Computed values

amorphous In-Ga oxide (In:Ga = 1:5), Ga atom (bonded to 4 O at 1.82 to 1.87 Å) (the 3rd highest in coupling of 3 such), defect-free, quenched sample 4 by r2SCAN with semicore states (remark: such values missed their lab check; a learned potential made the glass; the sign means little, as η is near 1) => ⁷¹Ga quadrupolar coupling constant C_Q -13.3 MHz